Q: What does LAK on r²SCAN geometries give for a Zn atom (bonded to 4 O; 2.23 Å from the defect) at interstitial H (charge +1; as a hydroxyl; nearest metals Zn at 2.2 Å, Zn at 2.3 Å, Zn at 2.5 Å, Zn at 2.8 Å and Zn at 2.9 Å) in non-crystalline In-Zn oxide of metal composition In:Zn = 1:5 (remark: such values missed their lab check; a learned potential made the glass; the sign means little, as η is near 1)?
A: The C_Q (e²qQ/h) of ⁶⁷Zn is -20.2 MHz.

Q: What does r2SCAN give for a Zn atom (bonded to 4 O; 1.92 Å from the defect) at an O vacancy (charge +2; the missing O was bonded to 1 In and 3 Zn; nearest metals Zn at 1.9 Å, Zn at 2.3 Å, In at 2.3 Å, Zn at 2.6 Å and Zn at 2.9 Å) in amorphous In-Zn oxide (In:Zn = 1:2) (remark: such values missed their lab check; a learned potential made the glass)?
A: The C_Q (e²qQ/h) of ⁶⁷Zn is 26.9 MHz and the EFG tensor asymmetry is 0.65.

Q: What does r2SCAN give for a Zn atom (bonded to 4 O at 1.88 to 2.06 Å) in amorphous mixed oxide of indium, gallium and zinc in the atomic proportions 5:1:6 (quenched, defect-free, sample ID 5) (remark: such values missed their lab check; a learned potential made the glass)?
A: The C_Q (e²qQ/h) of ⁶⁷Zn is -25.6 MHz and the EFG tensor asymmetry is 0.33.

Q: What does r2SCAN give for a Zn atom (bonded to 4 O; 2.80 Å from the defect) at an O vacancy holding one H (charge -1; as H on metal; the missing O was bonded to 2 In and 2 Zn; nearest metals Zn at 2.1 Å, In at 2.2 Å, In at 2.3 Å, Zn at 2.8 Å and Zn at 3.0 Å) in non-crystalline In-Zn oxide of metal composition In:Zn = 1:3 (remark: such values missed their lab check; a learned potential made the glass; it may ionize in a larger cell; metals trap two of the electrons, and in HSE06 such forms are almost never as stable as charge +1)?
A: The C_Q (e²qQ/h) of ⁶⁷Zn is -24.2 MHz and the EFG tensor asymmetry is 0.37.

Q: What does LAK on r²SCAN geometries give for a Zn atom (bonded to 4 O; 2.79 Å from the defect) at interstitial H (charge -1; as a hydroxyl; nearest metals Ga at 2.5 Å, Zn at 2.6 Å, Zn at 2.8 Å, Zn at 2.8 Å and Ga at 3.1 Å) in non-crystalline Ga-Zn oxide of metal composition Ga:Zn = 1:1 (remark: such values missed their lab check; a learned potential made the glass; metals trap two of the electrons; includes a lasting rearrangement of the glass)?
A: The C_Q (e²qQ/h) of ⁶⁷Zn is -22.5 MHz.

Q: What does HSE06 on r²SCAN geometries give for a Zn atom (bonded to 4 O at 1.95 to 2.02 Å) in amorphous mixed oxide of indium, gallium and zinc in the atomic proportions 2:1:3 (quenched, defect-free, sample ID 4) (remark: such values missed their lab check; a learned potential made the glass)?
A: The C_Q (e²qQ/h) of ⁶⁷Zn is 14.0 MHz.

Task: estimate the HSE06 on r²SCAN geometries result for a Zn atom (bonded to 4 O at 1.92 to 2.02 Å) (the higher in coupling of 2 such) in non-crystalline Ga-Zn oxide of metal composition Ga:Zn = 1:5 (quenched, defect-free, sample ID 5) (remark: such values missed their lab check; a learned potential made the glass; the sign means little, as η is near 1).
Answer: C_Q (e²qQ/h) of ⁶⁷Zn 11.9 MHz

Q: What does HSE06 on r²SCAN geometries give for a Zn atom (bonded to 4 O; 2.54 Å from the defect) at interstitial H (charge -1; as a hydroxyl; nearest metals Zn at 2.5 Å, Ga at 2.7 Å, In at 2.7 Å, Zn at 2.7 Å and In at 2.9 Å) in amorphous mixed oxide of indium, gallium and zinc in the atomic proportions 3:1:1 (remark: such values missed their lab check; a learned potential made the glass; it may ionize in a larger cell; metals trap two of the electrons, and in HSE06 such forms are almost never as stable as charge +1)?
A: The C_Q (e²qQ/h) of ⁶⁷Zn is -9.5 MHz.

Task: estimate the HSE06 on r²SCAN geometries result for a Zn atom (bonded to 4 O; 2.61 Å from the defect) at interstitial H (charge -1; as a hydroxyl; nearest metals In at 2.4 Å, In at 2.5 Å, In at 2.6 Å, Zn at 2.6 Å and In at 2.9 Å) in non-crystalline In-Zn oxide of metal composition In:Zn = 2:1 (remark: such values missed their lab check; a learned potential made the glass; the structure isn't a minimum in HSE06; it may ionize in a larger cell; metals trap two of the electrons, and in HSE06 such forms are almost never as stable as charge +1; includes a lasting rearrangement of the glass; the sign means little, as η is near 1).
Answer: C_Q (e²qQ/h) of ⁶⁷Zn 16.4 MHz

Q: What does r2SCAN give for a Zn atom (bonded to 4 O at 1.92 to 2.13 Å) in amorphous mixed oxide of indium, gallium and zinc in the atomic proportions 2:1:2 (quenched, defect-free, sample ID 7) (remark: such values missed their lab check; a learned potential made the glass)?
A: The C_Q (e²qQ/h) of ⁶⁷Zn is 26.8 MHz and the EFG tensor asymmetry is 0.42.

Q: What does r2SCAN give for a Zn atom (bonded to 4 O; 3.55 Å from the defect) at an O vacancy with one H 4.1 Å away (charge -1; as H on metal; the missing O was bonded to 2 Ga and 1 Zn; the metals nearest to the vacant site are In at 2.0 Å, In at 2.1 Å, In at 2.4 Å, Ga at 2.8 Å and Ga at 3.5 Å) in non-crystalline InGaZnO₄ (remark: such values missed their lab check; a learned potential made the glass; it may ionize in a larger cell; metals trap two of the electrons, and in HSE06 such forms are almost never as stable as charge +1)?
A: The C_Q (e²qQ/h) of ⁶⁷Zn is 24.6 MHz and the EFG tensor asymmetry is 0.77.

Q: What does r2SCAN give for a Zn atom (neighbours O at 1.91, 1.97, 1.98 and 2.04 Å; nearest metal Zn at 2.77 Å; 3.56 Å from the defect) at interstitial H (charge +1; as a hydroxyl; nearest metals Ga at 2.5 Å, Zn at 2.6 Å, Zn at 2.7 Å, Ga at 2.8 Å and Zn at 3.0 Å) in non-crystalline Ga-Zn oxide of metal composition Ga:Zn = 1:2 (remark: such values missed their lab check; a learned potential made the glass; includes a lasting rearrangement of the glass; the sign means little, as η is near 1)?
A: The C_Q (e²qQ/h) of ⁶⁷Zn is -16.4 MHz and the EFG tensor asymmetry is 0.94.

Q: What does r2SCAN give for a Zn atom (bonded to 4 O; 2.63 Å from the defect) at interstitial H (charge -1; as H on metal; nearest metals Ga at 1.6 Å, Ga at 2.5 Å, Zn at 2.6 Å, Ga at 2.9 Å and Ga at 3.1 Å) in non-crystalline Ga-Zn oxide of metal composition Ga:Zn = 2:1 (remark: such values missed their lab check; a learned potential made the glass; usually not the lowest form at this charge)?
A: The C_Q (e²qQ/h) of ⁶⁷Zn is 11.3 MHz and the EFG tensor asymmetry is 0.27.

Q: What does LAK on r²SCAN geometries give for a Zn atom (bonded to 5 O; 2.54 Å from the defect) at an O vacancy (charge 0; the missing O was bonded to 3 Ga and 1 Zn; nearest metals Ga at 1.4 Å, Ga at 1.8 Å, Ga at 2.4 Å, Zn at 2.5 Å and Ga at 3.7 Å) in amorphous mixed oxide of indium, gallium and zinc in the atomic proportions 1:4:1 (remark: such values missed their lab check; a learned potential made the glass)?
A: The C_Q (e²qQ/h) of ⁶⁷Zn is -31.2 MHz.

Task: estimate the HSE06 on r²SCAN geometries result for a Zn atom (bonded to 4 O at 1.92 to 2.04 Å) (the 3rd highest in coupling of 3 such) in amorphous mixed oxide of indium, gallium and zinc in the atomic proportions 5:1:3 (quenched, defect-free, sample ID 5) (remark: such values missed their lab check; a learned potential made the glass).
Answer: C_Q (e²qQ/h) of ⁶⁷Zn -22.0 MHz

Q: What does r2SCAN give for a Zn atom (bonded to 4 O at 1.93 to 2.03 Å) in non-crystalline Ga-Zn oxide of metal composition Ga:Zn = 5:1 (quenched, defect-free, sample ID 7) (remark: such values missed their lab check; a learned potential made the glass)?
A: The C_Q (e²qQ/h) of ⁶⁷Zn is 12.8 MHz and the EFG tensor asymmetry is 0.20.

Q: What does r2SCAN give for a Zn atom (bonded to 4 O at 1.90 to 2.00 Å) in amorphous mixed oxide of indium, gallium and zinc in the atomic proportions 1:3:6 (quenched, defect-free, sample ID 8) (remark: such values missed their lab check; a learned potential made the glass)?
A: The C_Q (e²qQ/h) of ⁶⁷Zn is -15.4 MHz and the EFG tensor asymmetry is 0.66.

Q: What does LAK on r²SCAN geometries give for a Zn atom (bonded to 4 O; 3.96 Å from the defect) at interstitial H (charge +1; as a hydroxyl; nearest metals Zn at 2.3 Å, Ga at 2.6 Å, Ga at 2.7 Å, In at 2.9 Å and Zn at 2.9 Å) in amorphous In-Ga-Zn oxide (In:Ga:Zn = 1:1:4) (remark: such values missed their lab check; a learned potential made the glass)?
A: The C_Q (e²qQ/h) of ⁶⁷Zn is -30.9 MHz.

Task: estimate the HSE06 on r²SCAN geometries result for a Zn atom (bonded to 4 O at 1.91 to 1.97 Å) in amorphous In-Ga-Zn oxide (In:Ga:Zn = 1:2:1) (defect-free, quenched sample 6) (remark: such values missed their lab check; a learned potential made the glass; the sign means little, as η is near 1).
Answer: C_Q (e²qQ/h) of ⁶⁷Zn 15.6 MHz

Task: estimate the LAK on r²SCAN geometries result for a Zn atom (bonded to 4 O; 3.72 Å from the defect) at interstitial H (charge -1; as H on metal; nearest metals Ga at 1.8 Å, In at 1.9 Å, Ga at 3.1 Å, Ga at 3.3 Å and Ga at 3.3 Å) in amorphous In-Ga-Zn oxide (In:Ga:Zn = 1:3:2) (remark: such values missed their lab check; a learned potential made the glass; usually not the lowest form at this charge; includes a lasting rearrangement of the glass).
Answer: C_Q (e²qQ/h) of ⁶⁷Zn 23.2 MHz

Q: What does r2SCAN give for a Zn atom (with a share of the trapped electrons; neighbours O at 1.96 and 1.98 Å; H at 2.00 Å; nearest metal Ga at 2.47 Å; 1.53 Å from the defect) at an O vacancy holding one H (charge -1; as H on metal; the missing O was bonded to 1 In, 1 Ga and 1 Zn; nearest metals Zn at 1.5 Å, Ga at 1.8 Å, In at 2.0 Å, Ga at 2.7 Å and Zn at 3.5 Å) in amorphous In-Ga-Zn oxide (In:Ga:Zn = 2:1:1) (remark: such values missed their lab check; a learned potential made the glass; the structure isn't a minimum in HSE06; it may ionize in a larger cell; metals trap two of the electrons, and in HSE06 such forms are almost never as stable as charge +1)?
A: The C_Q (e²qQ/h) of ⁶⁷Zn is 42.1 MHz and the EFG tensor asymmetry is 0.35.

Q: What does LAK on r²SCAN geometries give for a Zn atom (bonded to 4 O; 3.25 Å from the defect) at interstitial H (charge -1; as a hydroxyl; nearest metals Ga at 2.1 Å, Ga at 2.3 Å, In at 2.4 Å, Zn at 2.7 Å and Zn at 3.2 Å) in amorphous mixed oxide of indium, gallium and zinc in the atomic proportions 2:3:1 (remark: such values missed their lab check; a learned potential made the glass; the structure isn't a minimum in HSE06; metals trap two of the electrons, and in HSE06 such forms are almost never as stable as charge +1)?
A: The C_Q (e²qQ/h) of ⁶⁷Zn is 18.2 MHz.

Task: estimate the r2SCAN result for a Zn atom (bonded to 4 O; 3.32 Å from the defect) at interstitial H (charge -1; as H on metal; nearest metals Zn at 1.7 Å, In at 1.9 Å, Zn at 2.9 Å, Zn at 3.3 Å and Zn at 3.4 Å) in non-crystalline In-Zn oxide of metal composition In:Zn = 1:1 (remark: such values missed their lab check; a learned potential made the glass; usually not the lowest form at this charge; includes a lasting rearrangement of the glass).
Answer: C_Q (e²qQ/h) of ⁶⁷Zn -17.6 MHz and EFG tensor asymmetry 0.80

Task: estimate the HSE06 on r²SCAN geometries result for a Zn atom (bonded to 4 O; 2.72 Å from the defect) at an O vacancy (charge +2; the missing O was bonded to 1 In, 1 Ga and 1 Zn; nearest metals In at 2.3 Å, Zn at 2.7 Å, Zn at 2.7 Å, Ga at 3.2 Å and Ga at 3.4 Å) in amorphous mixed oxide of indium, gallium and zinc in the atomic proportions 4:2:3 (remark: such values missed their lab check; a learned potential made the glass; includes a lasting rearrangement of the glass).
Answer: C_Q (e²qQ/h) of ⁶⁷Zn -40.5 MHz